DFT results

Li2KP [Pmmn, no. 59]
functional: HSE
calculated smallest direct band-gap energy Eg,dir: 1.69 eV
theoretical density: 1.61 g/cm3
E_compound − E_competing phases: -14 meV/atom

BiK2RbSe3 [P2_13, no. 198], (111) slab
functional: r2SCAN+rVV10
E_surf: 0.4 J/m²